Simulation summary

r²SCAN with a full core hole predicts that an O atom (of a hydroxyl; neighbours Ga at 1.95 Å (which has 4 O), Zn at 2.01 Å (4 O), In at 2.35 Å (5 O); H at 0.981 Å; 0.98 Å from the defect) at interstitial H (charge +1; as a hydroxyl; nearest metals Ga at 2.5 Å, Zn at 2.6 Å, Zn at 2.6 Å, Ga at 2.7 Å and In at 2.7 Å) in a-In–Ga–Zn–O with cation ratio In:Ga:Zn = 1:1:2 (1 eV smearing, energy calibration from the experimental ZnO peak position) (remark: such values missed their lab check; a learned potential made the glass) has an O K-edge absorption threshold (taken at a cross-section of 0.25 Mb) of 534.38 eV, a center of mass of the O K-edge XAS spectrum between 528 and 548 eV of 539.50 eV, an O K-edge XAS peak position (1st of 2 peaks) of 536.1 eV and an energy of the 2nd of 2 maxima in the oxygen K-edge X-ray absorption spectrum of 539.0 eV.